First-principles data

Q: What does rSCAN give for AlFeBi2O6 (space group C2/m) (under an applied pressure of 8 GPa) (remark: doubtful: the result may owe much to the strain of another method's geometry)?
A: The density of states within about 0.2 eV of the Fermi level is 0.213 states/eV per atom, the spin polarisation near the Fermi level is -39.39 % and the largest spin moment on one atom is 3.562 μB.